O-site P in low quartz (SiO₂) (charge 0, spin 1/2, about C1 symmetry, nucleus: O with 2 Si at 1.62 Å, 2.99 Å from the atom with the most spin) was studied in PBEsol on HSE06 geometries, where its isotropic ¹⁷O hyperfine coupling a equals -2.67 MHz, its axial ¹⁷O hyperfine coupling b (A∥ = a + 2b) equals -3.89 MHz, its quadrupole coupling eQVzz/h of ¹⁷O equals -4.81 MHz and its net spin on the atom (in its Voronoi cell) equals 0.025 electrons. Within DD-PBE0 on HSE06 geometries, N in an interstitial position in monoclinic HfO₂ (P2₁/c) (charge 0, spin 1/2, about C1 symmetry, nucleus: O with 4 Hf at 2.16 to 2.25 Å, 2.76 Å from the atom with the most spin) is found to have an isotropic ¹⁷O hyperfine coupling a of -13.9 MHz, an axial ¹⁷O hyperfine coupling b (A∥ = a + 2b) of -4.72 MHz, a quadrupole coupling eQVzz/h of ¹⁷O of -0.78 MHz and a net spin on the atom (in its Voronoi cell) of 0.029 electrons.